optB88-vdW gives PbHOBr (P63mc) a Voigt–Reuss–Hill shear modulus of 10.39 GPa, an aggregate Young's modulus Y (VRH) of 28.67 GPa, a c11 of 52.90 GPa, a c12 of 37.75 GPa and a c13 of 27.91 GPa. MACE-MPA-0+D3(BJ) (machine-learned potential) predicts that Ba2Y2Sn2O (I4/mmm) has a Voigt–Reuss–Hill shear modulus of 27.40 GPa, an aggregate Young's modulus Y (VRH) of 67.92 GPa, a c11 of 87.25 GPa, a c12 of 38.93 GPa, a c13 of 19.37 GPa and a c33 of 68.59 GPa. SevenNet-l3i5+D3(BJ) (machine-learned potential) gives In2CF2 (R-3m) a Voigt–Reuss–Hill shear modulus of 29.74 GPa, an aggregate Young's modulus Y (VRH) of 76.95 GPa, a c11 of 169.9 GPa, a c12 of 72.28 GPa, a c13 of 34.80 GPa and a c33 of 52.09 GPa. MACE-MPA-0 (machine-learned potential) gives BiAu3 (Pmmn) a Voigt–Reuss–Hill shear modulus of 15.47 GPa, an aggregate Young's modulus Y (VRH) of 43.88 GPa, a Poisson's ratio (Voigt–Reuss–Hill average) of 0.418, a longitudinal sound speed in the polycrystalline material of 2.670 km s⁻¹, a transverse elastic wave velocity in the polycrystal of 1.004 km s⁻¹ and a Debye characteristic temperature from elastic data of 121.7 K. PET-OMat-S (machine-learned potential) gives AgCuRb4P2 (Cm) a Voigt–Reuss–Hill shear modulus of 7.72 GPa, an aggregate Young's modulus Y (VRH) of 20.30 GPa, a frequency of the highest optical mode at Γ in the computed cell of 313.4 1/cm, an energy measured from that of the C2/m ordering with an unlike-pair fraction of 100% of 1.287 meV atom⁻¹, a Poisson's ratio (Voigt–Reuss–Hill average) of 0.315 and a longitudinal sound speed in the polycrystalline material of 2.744 km s⁻¹. MEAM (force field) predicts that Co7Fe (Pmmm) has a Voigt–Reuss–Hill shear modulus of 82.49 GPa, an aggregate Young's modulus Y (VRH) of 217.3 GPa, a relative energy vs. the Fm-3m polymorph of 1.77 meV atom⁻¹, a Poisson's ratio (Voigt–Reuss–Hill average) of 0.317, a longitudinal sound speed in the polycrystalline material of 5.951 km s⁻¹ and a transverse elastic wave velocity in the polycrystal of 3.080 km s⁻¹. PET-MAD-S 1.6 (machine-learned potential) gives CdSiF6 (R-3) a Voigt–Reuss–Hill shear modulus of 21.34 GPa, an aggregate Young's modulus Y (VRH) of 50.81 GPa, a c11 of 52.01 GPa, a c12 of -2.85 GPa, a c13 of 24.92 GPa and a c33 of 73.33 GPa. MACE-MPA-0 (machine-learned potential) gives Co2Mn2Y (I4/mmm) (remark: not the ground state) a Voigt–Reuss–Hill shear modulus of 42.23 GPa, an aggregate Young's modulus Y (VRH) of 107.6 GPa, a c11 of 118.3 GPa, a c12 of 54.29 GPa, a c13 of 64.44 GPa and a c33 of 112.8 GPa. DFT-PBEsol predicts that PbLi2F6 (R3) has a Voigt–Reuss–Hill shear modulus of 17.94 GPa, an aggregate Young's modulus Y (VRH) of 45.10 GPa, a c11 of 64.79 GPa, a c12 of 23.91 GPa and a c13 of 14.84 GPa. SevenNet-l3i5 (machine-learned potential) gives Li2CdPbO4 (Imma) (Imma order with 62% unlike pairs) a Voigt–Reuss–Hill shear modulus of 49.44 GPa, an aggregate Young's modulus Y (VRH) of 126.2 GPa, a frequency of the highest optical mode at Γ in the computed cell of 429.4 1/cm, a ΔE relative to the P2/m configuration of 88.58 meV atom⁻¹, a Poisson's ratio (Voigt–Reuss–Hill average) of 0.276 and a longitudinal sound speed in the polycrystalline material of 4.810 km s⁻¹. PET-OMat-S (machine-learned potential) predicts that Co5Rh3 (I-4m2) has a Voigt–Reuss–Hill shear modulus of 91.22 GPa, an aggregate Young's modulus Y (VRH) of 202.8 GPa, a c11 of 153.3 GPa, a c12 of 58.55 GPa, a c13 of 49.77 GPa and a c33 of 160.8 GPa. PET-OMat-S (machine-learned potential) gives Cu4RuNb (F-43m) a Voigt–Reuss–Hill shear modulus of 70.83 GPa, an aggregate Young's modulus Y (VRH) of 188.3 GPa, a c11 of 308.0 GPa, a c12 of 121.4 GPa, a c44 of 58.86 GPa and a Poisson's ratio (Voigt–Reuss–Hill average) of 0.329.